DFT results

substitutional Ti on Al sites at the NiAl(110)/3C-SiC(111) interface (Si-terminated SiC), one solute per 1.16 nm² of interface, lattice-matched at 10:14 surface cells with a 10.9° twist, mismatch strain of 1.4% and -0.6% taken up by SiC; r2SCAN meta-GGA (remark: this method missed its lab check; an idealized interface, with no sites tried inside the SiC); ΔW_sep per solute atom (Rice-Wang), solute on the NiAl fracture surface, negative for embrittlement 0.25 eV; ΔW_sep (solute on the NiAl fracture surface) 0.03 J m⁻²
carbon at the coincidence-lattice interface between the (0001) face of Ru and the (001) face of TiN, one solute per 1.01 nm² of interface, lattice-matched at 16:11 surface cells with a 4.3° twist, mismatch strain of 3.1% and -0.2% taken up by TiN; DFT (PBEsol) (remark: the same calculation in r2SCAN missed its lab check; an idealized interface, with no sites tried inside the TiN); ΔW_sep per solute atom (Rice-Wang), solute on the Ru fracture surface, negative for embrittlement -0.53 eV
O segregated at the Σ5 (310)[001] symmetric tilt grain boundary in bcc W, solute concentration at the boundary of 1 atom/0.79 nm²; DFT (PBEsol) (remark: only its sign in r2SCAN was checked against measurements); Rice-Wang strengthening energy per solute atom (positive = strengthening, negative = embrittling), solute left at its as-cleaved site -2.56 eV
S at the Σ7 (0001) twist grain boundary in hcp Ru, one solute atom per 1.33 nm²; DFT (PBEsol) (remark: only its sign in r2SCAN was checked against measurements); effect of solute on work of separation, per solute atom, Rice-Wang (positive = cohesion-enhancing, negative = embrittling), ground-state solute site on either fracture surface -3.12 eV
Ta atom at a Σ9 [1-10] asymmetric tilt boundary with (111)/(-1-15) boundary planes in fcc Cu, solute concentration at the boundary of 1 atom/1.00 nm²; RPBE (remark: only its sign in r2SCAN was checked against measurements); effect of solute on work of separation, per solute atom, Rice-Wang (positive = cohesion-enhancing, negative = embrittling), ground-state solute site on either fracture surface 0.16 eV
Ta at the coincidence interface of Ru(0001) with two sheets of graphene, one solute atom per 0.82 nm², matched at 13:16 surface cells, rotated by 13.9°, graphene strained by -1% and -1%; rev-vdW-DF2 (remark: the same calculation in r2SCAN missed its lab check; an idealized interface, with no sites tried inside the graphene); ΔW_sep per solute atom (Rice-Wang), solute on the Ru fracture surface, negative for embrittlement 0.17 eV
interstitial C at the coincidence interface of tetragonal MoSi2(110) with O-terminated α-quartz SiO2(0001), one solute per 1.59 nm² of interface, lattice-matched at 9:7 surface cells with a 19° twist, mismatch strain of 4.4% and 4% taken up by SiO2; RPBE (remark: the same calculation in r2SCAN missed its lab check; an idealized interface, with no sites tried inside the SiO2; the partner has distorted; the conductor would break within itself first; the fracture surfaces are metastable; the bare oxygen-rich face may have a lower form); ΔW_sep per solute atom (Rice-Wang), solute on the MoSi2 fracture surface, negative for embrittlement -0.09 eV
Ru on the Ni site at the (111) twin boundary in MnP-type NiSi, solute concentration at the boundary of 1 atom/1.14 nm²; DFT (PBEsol) (remark: not checked against measurements; the cut leaves faces that lie above the crystal's plain ones); effect of solute on work of separation, per solute atom, Rice-Wang (positive = cohesion-enhancing, negative = embrittling), ground-state solute site on either fracture surface 0.29 eV